Calculated properties

We ran PBE on zinc-blende Si0.5Ge0.5 (space group F-43m, No. 216) and found that its hole eff. mass (directional harmonic avg.) is 0.132 m₀.